Compound; Symmetry; Functional; Result
KF; Fm-3m, #225; PET-MAD-S 1.6 (machine-learned potential); highest zone-center phonon frequency of the computed cell 222.5 1/cm
AlGaAs2; P3m1, #156; GFN1-xTB (tight binding); highest zone-center phonon frequency of the computed cell 321.3 1/cm
YLuSc2O6; R3, #146; PBEsol; "highest zone-center phonon frequency of the computed cell 637.9 1/cm; ΔH_mix relative to YSc3O6 (R3) and YLu3O6 (R3) 10.71 meV per atom; G_VRH 76.64 GPa; Young's modulus (Voigt–Reuss–Hill average) 193.8 GPa; C11 303.1 GPa; C12 118.9 GPa"
MgCdO2; P4/mmm, #123; PBEsol; highest zone-center phonon frequency of the computed cell 495.2 1/cm
SrPbZrRuO6; I-4, #82; MACE-MPA-0 (machine-learned potential); "highest zone-center phonon frequency of the computed cell 715.3 1/cm; ΔH_mix relative to Sr2ZrRuO6 (I4/m) and Pb2ZrRuO6 (I4/m) 4.196 meV per atom"
LuAlO3; R3c; r²SCAN; highest zone-center phonon frequency of the computed cell 773.7 1/cm
ScAlN2; Cm, #8; PBEsol; highest zone-center phonon frequency of the computed cell 684.0 1/cm
LiZnPTe2Se2; C2, #5; PET-OMAD-S (machine-learned potential); "highest zone-center phonon frequency of the computed cell 403.8 1/cm; ΔH_mix relative to LiZnPTe4 (I-4) and LiZnPSe4 (I-4) 2.273 meV per atom"